DFT results

With r²SCAN, we obtain for the (100) surface of GaO (P41212) (ending in GaO over Ga) a position of filled surface states above the valence band edge of 0.83 eV, a depth of empty surface states below the conduction band minimum of 0.37 eV and an isotropic surface stress f (tensile positive) of 1.3 N/m.
With r²SCAN, we obtain for the (010) surface of ZnTiN2 (Pna21) (ending in ZnTiN2 over ZnTiN2, pattern: 2 of 2 that end so) a position of filled surface states above the valence band edge of 0.18 eV, a depth of empty surface states below the conduction band minimum of 0.36 eV and an isotropic surface stress f (tensile positive) of 0.4 N/m.